Compound & Space group & Theory & Average volume per atom [Å³ per atom] \\
\hline
TlCuO & #15 & r2SCANh & 19.5 \\
Ta3W2B12 & #166 & DFT-r2SCAN & 9.2 \\